LaPbCaOF5 (P3m1)
functional: PBE0
formation energy: -3.49 eV atom⁻¹

Sc6GeTe5 (C2/m)
functional: r²SCAN+rVV10
formation energy: -1.31 eV atom⁻¹

Rb3Ca2TaO6 (rubidium calcium tantalum oxide) (C2/m)
functional: r2SCAN
formation energy: -2.65 eV atom⁻¹

HfCu intermetallic (P4/nmm)
functional: PBEsol
formation energy: -0.16 eV atom⁻¹

Zr4SrCN4 (R-3m)
functional: r2SCAN
formation energy: -1.64 eV atom⁻¹

Cs2N3Br (I4/mmm)
functional: r²SCAN+rVV10
formation energy: -0.85 eV atom⁻¹

PtAlGeIrTe2 (P21/c)
functional: r²SCAN+D4
formation energy: -0.55 eV atom⁻¹

BeB2O4 (I-42d)
functional: HSE06
formation energy: -2.49 eV atom⁻¹

Ti5Te4 (I4/m)
functional: r2SCAN
formation energy: -0.79 eV atom⁻¹

Ca3La2Ni7 (R3m)
functional: r²SCAN+rVV10
formation energy: -0.16 eV atom⁻¹

Ti7C6 (titanium carbide) (R-3)
functional: r2SCAN
formation energy: -0.99 eV atom⁻¹

CoNi3GaGe3 (cobalt nickel gallium germanide) (Pm)
functional: r2SCAN
formation energy: -0.23 eV atom⁻¹

MnPdHg intermetallic (Cc)
functional: r2SCAN
formation energy: -0.23 eV atom⁻¹

Li2ThTe3 (lithium thorium telluride) (Fddd)
functional: r2SCAN
formation energy: -1.31 eV atom⁻¹

HgCu2SiSeS3 (Cm)
functional: r2SCAN
formation energy: -0.46 eV atom⁻¹

MgPtZn2 intermetallic (I4/mmm)
functional: PBEsol
formation energy: -0.50 eV atom⁻¹

Cs5F4 (cesium fluoride) (P-3m1)
functional: r2SCAN
formation energy: -2.47 eV atom⁻¹

CoFeHfScSi2 (Pmn21)
functional: r2SCAN
formation energy: -0.70 eV atom⁻¹

Rb3Gd2ScO6 (C2/m)
functional: r²SCAN+rVV10
formation energy: -2.94 eV atom⁻¹

β-KrF2 (P42/mnm)
functional: r²SCAN+rVV10
formation energy: -0.14 eV atom⁻¹
measured: KrF2 (solid): formation enthalpy 20 kJ/mol (298 K)

GeSi17C18 (Pm)
functional: HSE06+D3
formation energy: -0.31 eV atom⁻¹

MgRh2Ge2 (magnesium rhodium germanide) (P-3m1)
functional: r2SCAN
formation energy: -0.46 eV atom⁻¹

Ti2ON2 (P1)
functional: r²SCAN+rVV10
formation energy: -2.20 eV atom⁻¹

Zr8Os13Si3 (P-3m1)
functional: r2SCAN
formation energy: -0.51 eV atom⁻¹